| crystal | symmetry | system | theory | average electron effective mass [m_0] |
|---|---|---|---|---|
| YbOCl | R-3m | -3% uniaxial strain along [11-20] | LAK | 1.20 |
| AuCl3 | P21/c | at 8 GPa | TM | 1.42 |